MACE-MPA-0 (machine-learned potential) gives AlGaTa2O8 (Cm) a min. optical phonon freq. at Γ (imag. as negative) of 83.98 cm^-1.
r²SCAN+SOC gives LiCa2RuO6 (I4/m) a density of states N(E) averaged over approximately E_F ± 0.2 eV of 0.313 states/eV per atom, a maximum local spin moment of 0.729 μB and a maximum absolute site-resolved orbital moment m_orb of 0.082 μB.
hybrid DFT (HSE06) predicts that Co4P4Se3S (R3) (ε_biax = +3% in the (11-20) plane, all other strains zero) has a computed E_g (direct) of 1.972 eV, an E(ε) − E(0) of 27.42 meV atom⁻¹ and an avg. in-plane stress (+ = tension) of 9.589 GPa.
r²SCAN+D3(BJ) predicts that SnH2F2 (C2/c) (at 1 GPa) (remark: doubtful) has a cell length a of 8.069 Å, a lattice constant b of 4.267 Å, a density of 4.613 g cm⁻³, a mean nearest-neighbor separation of 1.846 Å, a distance from fluorine to the closest atom in its first coordination shell of 2.115 Å and a maximum first-shell F–neighbour separation r_max of 2.115 Å.